Simulation summary

LaThBiN (space group P4/nmm)
functional: DFT (r2SCAN)
net moment: 0.00 μB per atom

Σ5(310) W GB with two segregated B atoms
functional: PBE
boundary energy: -2.03 J/m²
embrittling potency: -0.822 eV per solute
boundary expansion: 0.469 Å

K3ScBr6 (space group R-3, #148)
functional: hybrid DFT (HSE06)
calculated band gap: 4.83 eV

Dy2CBr2 (space group R-3m, #166)
functional: optB86b-vdW
energy of formation: -1.38 eV per atom